Simulation summary

4H-CSi, S-for-Si substitution (S_Si), 4H polytype, charge +2, C3v symmetry, atom: the defect's S, with 4 C as neighbours | DFT (r2SCAN) | on-site force constant along the stiffest axis (all other atoms fixed): 27.8 eV/Å² | middle eigenvalue of the on-site force-constant matrix with all other atoms held fixed: 27.5 eV/Å² | lowest eigenvalue of the single-atom Hessian (all other atoms frozen): 27.4 eV/Å²